Calculated properties

| compound | symmetry | system | method | result |
|---|---|---|---|---|
| cubic Sc3TiN4 | Pm-3m | (110) in-plane biaxial strain of +1.5%, no out-of-plane cell relaxation | DFT (PBE) | average nearest-neighbour interatomic distance 2.238 Å; minimum first-shell coordination distance d_min of Sc 2.238 Å; maximum first-shell bond length around scandium 2.255 Å |
| rhombohedral ordered Cd0.5Zn0.5MnTe2 | R3m | under uniaxial strain of +1.6% in the [11-20] direction, other dimensions fixed | DFT (PBE) | average nearest-neighbour interatomic distance 2.744 Å; minimum first-shell coordination distance d_min of Zn 2.694 Å; maximum first-shell bond length around zinc 2.765 Å |
| rhombohedral ordered GaP0.75As0.25 | R-3m | same cell size and shape as In4P3As | DFT (PBEsol) | average nearest-neighbour interatomic distance 2.645 Å; mean bond length between the Ga site and its 6 nearest neighbours 2.765 Å |
| orthorhombic Cs2LiVS4 | Fddd | under uniaxial strain of +2.4% in the [010] direction, other dimensions fixed | DFT (PBEsol) | average nearest-neighbour interatomic distance 2.523 Å; minimum first-shell coordination distance d_min of Cs 3.529 Å; maximum first-shell bond length around cesium 3.865 Å |
| VCuI2H | P2/m | on the lattice of VCuI2F | DFT (PBEsol) | average nearest-neighbour interatomic distance 2.418 Å; mean bond length between the H site and its 2 nearest neighbours 1.982 Å |
| ordered W0.5Mo0.5S2 | - | free-standing 2D crystal, under an in-plane biaxial strain of +1% | r2SCAN meta-GGA | average nearest-neighbour interatomic distance 2.413 Å; thickness between the outermost atoms 3.096 Å; minimum first-shell coordination distance d_min of W 2.407 Å; maximum first-shell bond length around tungsten 2.418 Å |
| ordered MoS1.5Se0.5 | - | free-standing 2D crystal | DFT-LDA | average nearest-neighbour interatomic distance 2.414 Å; thickness between the outermost atoms 3.595 Å; cell parameter a 3.140 Å; b 5.647 Å; mean bond length between the Mo site and its 6 nearest neighbours 2.442 Å |
| CdI2 | - | sheet | DFT (PBEsol) | average nearest-neighbour interatomic distance 2.972 Å; thickness between the outermost atoms 3.408 Å; cell parameter a 4.218 Å; mean bond length between the Cd site and its 6 nearest neighbours 2.972 Å |